Calculations on an O atom (bonded to 4 Zn; 3.66 Å from the defect) at an O vacancy holding two H (charge +2; as one H on metal and a hydroxyl; the missing O was bonded to 1 Ga and 3 Zn; nearest metals Zn at 1.7 Å, Zn at 2.0 Å, Zn at 2.9 Å, Ga at 3.0 Å and Zn at 3.1 Å) in amorphous Ga-Zn oxide (Ga:Zn = 1:2) with LAK on r²SCAN geometries (remark: such values missed their lab check; a learned potential made the glass; includes a lasting rearrangement of the glass; the sign means little, as η is near 1) yield a quadrupole coupling C_Q of ¹⁷O of -2.06 MHz. With r²SCAN with semicore states, we obtain for an O atom (bonded to 1 Ga and 2 Zn at 1.83 to 1.94 Å) in amorphous Ga-Zn oxide (Ga:Zn = 2:1) (defect-free, quenched sample 8) (remark: such values missed their lab check; a learned potential made the glass) a quadrupole coupling C_Q of ¹⁷O of 4.06 MHz. With r²SCAN with semicore states, we obtain for an O atom (bonded to 4 Zn at 1.93 to 2.00 Å) in amorphous InZnO_x (In/Zn = 1/5) (defect-free, melt-quenched sample 5) (remark: such values missed their lab check; a learned potential made the glass) a quadrupole coupling C_Q of ¹⁷O of -1.73 MHz. Calculations on an O atom (bonded to 3 Ga; 3.95 Å from the defect) at an O vacancy (charge 0; the missing O was bonded to 3 Ga; nearest metals Ga at 1.4 Å, Ga at 1.9 Å, Ga at 2.3 Å, In at 3.4 Å and Ga at 3.7 Å) in amorphous InGaO_x (In/Ga = 1/1) with LAK on r²SCAN geometries (remark: such values missed their lab check; a learned potential made the glass) yield a quadrupole coupling C_Q of ¹⁷O of 5.85 MHz.